DFT results

Formula & Symmetry & System & Theory & Remark & Result \\
\hline
β-Si3N4 & - & P substitutional on Si, q = -3, P relaxed off-site to a vacancy–interstitial-like geometry, no electron–phonon scattering, defect density 1e20 cm⁻³ & r2SCAN + T-matrix and Boltzmann transport & this method missed its lab check on dopants that give free carriers; the defect's scattering is probably a little low; this method makes the pure crystal's conductivity far too high & average inverse phonon lifetime due to defects at 2 THz 0.85 ns⁻¹; average inverse phonon lifetime due to defects at 3 THz 9.1 ns⁻¹; average inverse phonon lifetime due to defects at 4 THz 24 ns⁻¹; average inverse phonon lifetime due to defects at 6 THz 210 ns⁻¹; average inverse phonon lifetime due to defects at 8 THz 210 ns⁻¹; average inverse phonon lifetime due to defects at 12 THz 210 ns⁻¹ \\
wurtzite ZnO & P6_3mc, No. 186 & N substitutional on O, charge state q = 0, spin S = 1/2, defect density 1×10²⁰ cm⁻³ & r2SCAN + T-matrix and Boltzmann transport & this method missed its lab check; leaves out scattering by the defect's spin or reorientation; the change in the bonds probably reaches beyond the atoms calculated & average inverse phonon lifetime due to defects at 1.5 THz 2.2 ns⁻¹; average inverse phonon lifetime due to defects at 2 THz 5.9 ns⁻¹; average inverse phonon lifetime due to defects at 3 THz 16 ns⁻¹; average inverse phonon lifetime due to defects at 4 THz 13 ns⁻¹ \\
zinc-blende Ge0.5Si0.5 & F-43m, No. 216 & N at an interstitial site, ordered host, 1×10²⁰ defects per cm³ in charge state +1, excluding free-carrier scattering & r2SCAN + T-matrix and Boltzmann transport & this method missed its lab check on dopants that give free carriers; rough, as its electronic state depends on the k-points; the real, disordered material conducts heat much less well & average inverse phonon lifetime due to defects at 0.5 THz 0.061 ns⁻¹; average inverse phonon lifetime due to defects at 1 THz 1.7 ns⁻¹; average inverse phonon lifetime due to defects at 1.5 THz 72 ns⁻¹; average inverse phonon lifetime due to defects at 2 THz 37 ns⁻¹; average inverse phonon lifetime due to defects at 3 THz 64 ns⁻¹; average inverse phonon lifetime due to defects at 4 THz 62 ns⁻¹ \\
ZnInGaO4 & R3m, No. 160 & Rh substitutional on In, ordered structure, neutral charge state, defect concentration 1×10²⁰ cm⁻³ & r2SCAN + T-matrix and Boltzmann transport & this method missed its lab check; the real, disordered material conducts heat much less well & average inverse phonon lifetime due to defects at 0.5 THz 0.0037 ns⁻¹; average inverse phonon lifetime due to defects at 1 THz 0.059 ns⁻¹; average inverse phonon lifetime due to defects at 1.5 THz 0.33 ns⁻¹; average inverse phonon lifetime due to defects at 2 THz 1.1 ns⁻¹; average inverse phonon lifetime due to defects at 3 THz 29 ns⁻¹; average inverse phonon lifetime due to defects at 4 THz 30 ns⁻¹ \\
α-Ga2O3 & - & Cu substitutional on Ga, defect conc. 1E20/cm³, zero charge, 2 unpaired e⁻ & PBEsol (partly with r2SCAN force constants) + T-matrix and Boltzmann transport & the same calculation in r2SCAN missed its lab check; leaves out scattering by the defect's spin or reorientation & average inverse phonon lifetime due to defects at 1.5 THz 0.13 ns⁻¹; average inverse phonon lifetime due to defects at 2 THz 0.44 ns⁻¹; average inverse phonon lifetime due to defects at 3 THz 3.2 ns⁻¹; average inverse phonon lifetime due to defects at 4 THz 13 ns⁻¹; average inverse phonon lifetime due to defects at 6 THz 16 ns⁻¹; average inverse phonon lifetime due to defects at 8 THz 16 ns⁻¹ \\
bixbyite In2O3 & Ia-3, No. 206 & Mo substitutional on In, In site of C2 symmetry, charge state +2, 1 unpaired electrons, carrier scattering excluded, 1×10^20 cm^-3 defects & HSE06 (partly with r2SCAN force constants) + T-matrix and Boltzmann transport & the same calculation in r2SCAN missed its lab check on dopants that give free carriers; the defect's scattering is probably a little low; leaves out scattering by the defect's spin or reorientation & average inverse phonon lifetime due to defects at 0.5 THz 0.030 ns⁻¹; average inverse phonon lifetime due to defects at 1 THz 0.44 ns⁻¹; average inverse phonon lifetime due to defects at 1.5 THz 2.2 ns⁻¹; average inverse phonon lifetime due to defects at 2 THz 7.8 ns⁻¹; average inverse phonon lifetime due to defects at 3 THz 73 ns⁻¹; average inverse phonon lifetime due to defects at 4 THz 79 ns⁻¹ \\
B1 MgO & - & As substitutional on Mg, charge state q = 0, spin S = 1/2, defect density 1×10²⁰ cm⁻³ & r2SCAN + T-matrix and Boltzmann transport & this method missed its lab check; leaves out scattering by the defect's spin or reorientation & average inverse phonon lifetime due to defects at 2 THz 2.6 ns⁻¹; average inverse phonon lifetime due to defects at 3 THz 290 ns⁻¹; average inverse phonon lifetime due to defects at 4 THz 55 ns⁻¹; average inverse phonon lifetime due to defects at 6 THz 140 ns⁻¹; average inverse phonon lifetime due to defects at 8 THz 130 ns⁻¹; average inverse phonon lifetime due to defects at 12 THz 170 ns⁻¹ \\
BN & F-43m, No. 216 & Al at an interstitial site, +1 charge state, 1 × 10²⁰ defects per cm³, excluding phonon scattering by free carriers & HSE06 (partly with r2SCAN force constants) + T-matrix and Boltzmann transport & the same calculation in r2SCAN missed its lab check on dopants that give free carriers; the defect's scattering is probably a little low; from a small supercell, whose images affect the defect strongly & average inverse phonon lifetime due to defects at 3 THz 4.2 ns⁻¹; average inverse phonon lifetime due to defects at 4 THz 22 ns⁻¹; average inverse phonon lifetime due to defects at 6 THz 500 ns⁻¹; average inverse phonon lifetime due to defects at 8 THz 310 ns⁻¹; average inverse phonon lifetime due to defects at 12 THz 330 ns⁻¹; average inverse phonon lifetime due to defects at 16 THz 240 ns⁻¹ \\
C & Fd-3m & Ba on C's site, charge -2, no free-carrier scattering, 1e20 defects/cm³ & HSE06 (partly with r2SCAN force constants) + T-matrix and Boltzmann transport & the same calculation in r2SCAN missed its lab check on dopants that give free carriers; from a small supercell, whose images affect the defect strongly & average inverse phonon lifetime due to defects at 4 THz 81 ns⁻¹; average inverse phonon lifetime due to defects at 6 THz 140 ns⁻¹; average inverse phonon lifetime due to defects at 8 THz 51 ns⁻¹; average inverse phonon lifetime due to defects at 12 THz 62 ns⁻¹; average inverse phonon lifetime due to defects at 16 THz 130 ns⁻¹; average inverse phonon lifetime due to defects at 24 THz 170 ns⁻¹ \\
rutile SnO2 & P42/mnm & interstitial Ni, charge +2, 2 unpaired electrons, no free-carrier scattering, 1e20 defects/cm³ & r2SCAN + T-matrix and Boltzmann transport & this method missed its lab check on dopants that give free carriers; the defect's scattering is probably a little low; leaves out scattering by the defect's spin or reorientation & average inverse phonon lifetime due to defects at 1.5 THz 2.0 ns⁻¹; average inverse phonon lifetime due to defects at 2 THz 7.6 ns⁻¹; average inverse phonon lifetime due to defects at 3 THz 68 ns⁻¹; average inverse phonon lifetime due to defects at 4 THz 86 ns⁻¹; average inverse phonon lifetime due to defects at 6 THz 120 ns⁻¹; average inverse phonon lifetime due to defects at 8 THz 120 ns⁻¹ \\